{"formula": "FeTaO4", "sg": "C2/m, no. 12", "xc": "r2SCAN+U", "volume [Å³ per atom]": 13}
{"formula": "Tl2HfO3", "sg": "P21/m, no. 11", "xc": "r2SCAN", "shear modulus [GPa]": 14, "Young's modulus [GPa]": 36}
{"formula": "OsAs2Se", "sg": "P21/c, no. 14", "case": "temperature: 300", "xc": "scattering in proportion to the density of states in r2SCAN with spin-orbit coupling", "Seebeck coefficient without doping at 300 K, with scattering in proportion to the density of states [μV/K]": 167}
{"formula": "Cs6ZrTeF8", "sg": "Fm-3m", "xc": "HSE06", "theoretical band gap [eV]": 2.6}
{"formula": "Al5Si18C20PN4 (010)", "sg": "Pm, no. 6", "xc": "r2SCAN", "ionization energy [eV]": 5.0}
{"formula": "CaPd9Hg2", "sg": "Fmmm, no. 69", "xc": "r2SCAN", "volume [Å³ per atom]": 16}
{"formula": "Hf5Pd3", "sg": "P4/mmm, no. 123", "xc": "r2SCAN", "bulk modulus [GPa]": 141}
{"formula": "La3SnC", "sg": "Pm-3m", "case": "(310) surface", "xc": "r2SCAN+rVV10", "surface energy [J/m²]": 1.1}
{"formula": "Li2CaB4C4", "sg": "P2/c", "xc": "r2SCAN+rVV10", "volume [Å³ per atom]": 9}
{"formula": "NdCu2Si2 (103)", "sg": "I4/mmm, no. 139", "xc": "r2SCAN", "surface energy [J/m²]": 1.4}
{"formula": "RbBa2HfTaO7", "sg": "P4/mmm, no. 123", "xc": "r2SCAN", "density [g/cm³]": 7.35, "cohesive energy [eV/atom]": 6.47}
{"formula": "Ni2IrPt2", "sg": "R-3m", "xc": "r2SCAN", "theoretical band gap [eV]": 0.0}